Simulation summary

## slab model of the tetragonal ZrO₂ (112) surface (P42/nmc, free-standing, 7 cation layers), indexed on a 3.6 × 3.6 × 5.2 Å cell, bare
HSE06 on r²SCAN+rVV10 geometries results
remark: not checked against measurements; the k-mesh can miss a band edge
ionisation energy (mean of both faces): 6.97 eV
electron affinity (mean of both faces): 2.18 eV
computed band gap (counting any surface states): 4.79 eV